{"formula": "AgPbSeF", "sg": "P4/nmm", "case": "(100) surface, 12.3 Å film", "xc": "optB88-vdW", "remark": "doubtful: it includes the strain energy of another functional's geometry", "surface energy [J/m²]": 0.67}